1. Sn2AlCr2 (Cmce, orthorhombic): PBE mean atomic volume 18 A^3/atom
2. CuCl2 (Fm-3m, cubic): PBE+D3 (remark: doubtful: it includes the strain energy of another functional's geometry) total energy with respect to the P4/mmm structure 232.6 meV per atom
3. Pb3Mo2O7 (I4/mmm): PBEsol lowest Γ-point phonon frequency excluding acoustic modes (imaginary reported as negative) -47.69 cm⁻¹
4. Al2In5N7 (C2, monoclinic): rev-vdW-DF2 (remark: doubtful) hole effective mass (harmonic mean over directions) 0.230 mₑ
5. VTa3Se10 (Pm, monoclinic): PET-MAD-S 1.6 (machine-learned potential) lowest Γ-point phonon frequency excluding acoustic modes (imaginary reported as negative) -79.47 cm⁻¹
6. LaMn2Li3 (P6/mmm): PBEsol (remark: not the ground state) density of states within about 0.2 eV of the Fermi energy 0.929 states/eV per atom, spin polarization near E_F -37.50 %, highest spin magnetic moment among all atomic sites 3.428 Bohr magnetons
7. GeF2 (P212121): LDA computed band gap E_g 3.9 eV
8. Ti3Co3SiGe2 (P-62c): PBEsol density of states within about 0.4 eV of the Fermi energy 0.800 states/eV per atom, highest spin magnetic moment among all atomic sites 0.014 Bohr magnetons
9. ordered Ge0.5Si0.5O2 (C222_1, orthorhombic), -1% uniaxial strain along [001]: PBEsol electron effective mass 0.52 mₑ
10. ordered ZnS0.5Se0.5 (P-4m2, tetragonal), +1.2% uniaxial strain along [001]: PBEsol+U mean atomic volume 21 A^3/atom
11. CoPbH3 (Cmcm), at 3 GPa: rVV10 a-axis lattice constant 3.279 Å, b-axis lattice constant 13.47 Å, lattice parameter c 4.950 Å, mass per unit volume 8.175 g/cc, mean distance to the closest neighbouring atom 1.496 Å, distance from cobalt to the closest atom in its first coordination shell 1.587 Å
12. ordered Ta0.25Nb0.75Co2 (P3m1, trigonal), no spin: PBEsol a-axis lattice constant 4.695 Å, lattice parameter c 7.657 Å, mass per unit volume 10.58 g/cc, mean distance to the closest neighbouring atom 2.471 Å